Calculated properties

Calculations on an N dangling bond (two Si back-bonds) with S at the N site, near the polar-face Si₃N₄/GaN interface (2.7 Å into the amorphous Si3N4 from interface 1, the Ga face, (0001), of GaN against Si3N4) with HISS (remark: one site in one model; the same calculation in HSE06 missed its lab check) yield an ε(+2/0) − E_VBM, GaN of 1.33 eV.
Calculations on a Ga vacancy with 2 extra H atoms near the Al₂O₃/GaN(0001) interface (3.4 Å into the GaN from interface 1, the Ga face, (0001), of GaN against Al2O3) with TASK (remark: one site in one model; a metastable level in HSE06; includes a wider rearrangement of the stack; an unsure charge correction; the same calculation in HSE06 missed its lab check) yield an ε(+5/+4) − E_VBM, GaN of 0.22 eV.